Simulation summary

Calculations on the band of the O-H stretch of hydrogen-bonded OH bonded to Si (one mode per cell) at the reacting site after the step O-HfBr3* + NH3 → O-HfBr2(NH2)* + HBr (earlier: HfBr4 binds at O-H and loses Br as HBr) on hydroxylated α-cristobalite SiO$_2$(101) (single silanols, 4.9 OH/nm²) (slab model with a cell area of 1.6 nm²) with GGA-PBEsol (remark: not checked against measurements; another conformer than in r2SCAN+rVV10; the product may have lower forms; rough, from few k-points) yield a total in-plane IR intensity per cell (both components added) of 2400 km/mol.